DFT results

freestanding Hf<sub>0.5</sub>Zr<sub>0.5</sub>O<sub>2</sub> membrane with (010) faces and 2 cation layers, derived from the centrosymmetric Pbcn polymorph, indices based on a 4.9 × 5.7 × 5.2 Å unit cell, layered Hf/Zr ordering, bare surfaces
functional: r2SCAN on r2SCAN+rVV10 geometries
remark: not checked against measurements
total energy of the corresponding bulk phase relative to the bulk m-phase (P21/c): 107.4 meV per cation

unsupported (100) nanosheet comprising 8 cationic layers of t-HfO<sub>2</sub> (P42/nmc), indices for (a, b, c) = (3.6, 3.6, 5.2) Å, substitutional NH on O sites, 1 per 37 Å² on each side
functional: one-shot HSE06 on r2SCAN+rVV10 orbitals and geometries
remark: not checked against measurements
total energy of the corresponding bulk phase relative to the bulk m-phase (P21/c): 155.5 meV per cation

slab model of the orthorhombic Pca21 ZrO<sub>2</sub> (101) surface (free-standing, 8 cation layers), polar axis along c, 3 HF adsorbed on each surface per 37 Å² cell
functional: LDA on r2SCAN+rVV10 geometries
remark: not checked against measurements
total energy of the corresponding bulk phase relative to the bulk m-phase (P21/c): 40.1 meV per cation